DFT results

BaSiSr in F-43m / HSE12 / calculated minimum direct energy gap 0.741 eV
BCTaV in P-6m2 / BEEF-vdW / calculated band gap 0.00 eV
HTa in Cccm / r2SCAN / intrinsic resistivity at 300 K 8.5 uOhm cm
MoTa2W in Fm-3m / r2SCAN (remark: without LO-TO splitting) / top zone-centre optical mode 220 1/cm
AgBa4 in Pm-3m / WC / V/N 54.6 Å^3/atom
C2Ge3Pb3 in Pmm2 / r2SCAN+SOC / V/N 21.7 Å^3/atom
NbPtRhRu in Pmmm / PBEsol / Voigt-Reuss-Hill Poisson ratio ν_VRH 0.252 / vL (polycrystal) 6.117 km s⁻¹ / polycrystalline transverse sound velocity 3.521 km s⁻¹ / θD^el 477.1 K
CaSe2SnSr2Te2 in P2/m / PBEsol / formation energy from the elements -1.44 eV atom⁻¹
Ca2PdPt3 in R-3m / PBEsol / polycrystalline transverse sound velocity 2.288 km s⁻¹ / θD^el 289.1 K
Si3Sr2Zn in Cm / PET-OMat-S (machine-learned potential) / G_Hill 25.14 GPa / modulus of elasticity (Hill average) 62.17 GPa / Voigt-Reuss-Hill Poisson ratio ν_VRH 0.236 / vL (polycrystal) 4.307 km s⁻¹ / polycrystalline transverse sound velocity 2.531 km s⁻¹ / θD^el 294.1 K
Cu2Ga2STe3 in C2 / PBEsol (remark: without LO-TO splitting) / top zone-centre optical mode 304 1/cm
RuTa3 in Fm-3m / r2SCAN (remark: without LO-TO splitting) / top zone-centre optical mode 189 1/cm
CsGaS2 in R-3m, lattice parameters set to CsScS2 values / PBEsol / ε(0) 23.7
AgAu4HgSc2Si4 in Imm2 / PBEsol / formation energy from the elements -0.39 eV atom⁻¹
GeMoNi in P-6m2 / SevenNet-0 (machine-learned potential) / lowest zone-centre optic mode frequency (negative when imaginary) -78.81 1/cm
SrAsH in P21/m, +1.6% biaxial strain in the (010) plane / r2SCAN / V/N 22.9 Å^3/atom